GaAlSb2 (space group P-4m2) by PBEsol -> elastic tensor component C33 80.51 GPa, elastic tensor component C44 37.94 GPa
MgBe2As2 (space group P-3m1) by PBEsol+D3 -> elastic tensor component C33 151.2 GPa, elastic tensor component C44 26.14 GPa, isotropic Poisson ratio (VRH) 0.248, longitudinal wave speed cL in a polycrystal 5.472 km/s, vt (polycrystal) 3.165 km/s, Debye temperature (elastic) 421.0 K
B2AlAsSb2 (space group P3m1) by PBEsol -> elastic tensor component C33 206.7 GPa, elastic tensor component C44 50.47 GPa, direction-averaged hole mass mh (harmonic mean) 0.231 m₀
YAgMg (space group P-62m) by r²SCAN -> elastic tensor component C33 74.57 GPa, elastic tensor component C44 20.20 GPa, isotropic Poisson ratio (VRH) 0.357, longitudinal wave speed cL in a polycrystal 3.812 km/s, vt (polycrystal) 1.800 km/s, Debye temperature (elastic) 210.6 K
GaAl5N3As3 (space group P3m1), fixed GaAl5N3P3 cell by PBEsol -> elastic tensor component C33 217.7 GPa, elastic tensor component C44 31.64 GPa, isotropic Poisson ratio (VRH) 0.364, longitudinal wave speed cL in a polycrystal 6.422 km/s, vt (polycrystal) 2.968 km/s, Debye temperature (elastic) 404.4 K
gold(I) chloride (space group P4_2/ncm) by r²SCAN+D3(BJ) -> elastic tensor component C33 23.22 GPa, elastic tensor component C44 9.02 GPa, isotropic Poisson ratio (VRH) 0.354
wurtzite cadmium sulfide (space group P6_3mc) by BLYP -> elastic tensor component C33 80.23 GPa, elastic tensor component C44 14.67 GPa, isotropic Poisson ratio (VRH) 0.334, longitudinal wave speed cL in a polycrystal 4.006 km/s, vt (polycrystal) 2.000 km/s, Debye temperature (elastic) 220.7 K [experiment: C33 91.83 GPa (hexagonal, single crystal, 298 K), C44 14.89 GPa (hexagonal (6mm), single crystal), Poisson's ratio 0.38 (hexagonal, 293 K, polycrystal average from single-crystal data), longitudinal speed of sound 4.5 km/s (single crystal, 300 K, piezoelectrically active mode), transverse speed of sound 1.8 km/s (300 K), Debye temperature 215 K (from elastic constants, low-temperature limit, T = 0)]
Janus SnSSe (space group P3m1) by optB88-vdW -> elastic tensor component C33 30.87 GPa, elastic tensor component C44 9.99 GPa
InAl2P3 (space group I-4m2), fixed InAl2As3 cell by PBEsol -> elastic tensor component C33 83.19 GPa, elastic tensor component C44 47.04 GPa, isotropic Poisson ratio (VRH) 0.181, longitudinal wave speed cL in a polycrystal 5.782 km/s, vt (polycrystal) 3.608 km/s, Debye temperature (elastic) 407.2 K
wurtzite aluminum antimonide by SCAN -> elastic tensor component C33 119.4 GPa, elastic tensor component C44 25.79 GPa, isotropic Poisson ratio (VRH) 0.262, Vickers hardness predicted by an empirical model 4.814 GPa, longitudinal wave speed cL in a polycrystal 4.848 km/s, vt (polycrystal) 2.755 km/s [experiment: AlSb (F-43m): longitudinal speed of sound 4.91 km/s, transverse speed of sound 2.84 km/s; AlSb (zincblende, F-43m): Poisson's ratio 0.33, Knoop hardness 413 kgf/mm² (300 K)]
Na6SbBi (space group P-6m2) by PBE+D3(BJ) -> elastic tensor component C33 52.45 GPa, elastic tensor component C44 8.76 GPa, isotropic Poisson ratio (VRH) 0.231, longitudinal wave speed cL in a polycrystal 3.408 km/s, vt (polycrystal) 2.016 km/s, Debye temperature (elastic) 216.8 K
Au2BiGaO4 (space group P-3m1) by PBEsol -> elastic tensor component C33 385.9 GPa, elastic tensor component C44 19.82 GPa, isotropic Poisson ratio (VRH) 0.389, longitudinal wave speed cL in a polycrystal 3.828 km/s, vt (polycrystal) 1.630 km/s, Debye temperature (elastic) 225.2 K
SiGe (space group P-6m2) by LDA -> elastic tensor component C33 203.0 GPa, elastic tensor component C44 48.21 GPa
yttrium orthoaluminate (space group R32) by PBE -> elastic tensor component C33 225.1 GPa, elastic tensor component C44 69.02 GPa, isotropic Poisson ratio (VRH) 0.312, longitudinal wave speed cL in a polycrystal 7.593 km/s, vt (polycrystal) 3.972 km/s, Debye temperature (elastic) 583.8 K [experiment: YAlO3 (perovskite structure, Pnma): longitudinal speed of sound 8.12 km/s (polycrystal), transverse speed of sound 4.57 km/s (polycrystal)]
Pd6Ge2Si (space group P-6) by PBEsol -> elastic tensor component C33 180.0 GPa, elastic tensor component C44 92.02 GPa, isotropic Poisson ratio (VRH) 0.378, longitudinal wave speed cL in a polycrystal 4.843 km/s, vt (polycrystal) 2.142 km/s, Debye temperature (elastic) 295.1 K
Ba2HfO4 (space group I4/mmm) by PBE -> elastic tensor component C33 181.8 GPa, elastic tensor component C44 46.28 GPa, isotropic Poisson ratio (VRH) 0.270, longitudinal wave speed cL in a polycrystal 5.130 km/s, vt (polycrystal) 2.881 km/s, Debye temperature (elastic) 370.4 K